First-principles data

When the transition-state structure for Cl diffusing into CoSi(100) (Co/Si termination) (1.3 Cl atoms/nm², between its most stable site on the surface and that 2.15 to 4.3 Å deep) is calculated with rev-vdW-DF2 (remark: the saddle leads to a state with a displaced host atom), the signed vertical distance of Cl above the clean slab's top atoms is -3.51 Å, the shortest d(Cl–Co) is 2.00 Å, the shortest d(Cl–Si) is 2.08 Å and the QTAIM charge of Cl is -1.00 e.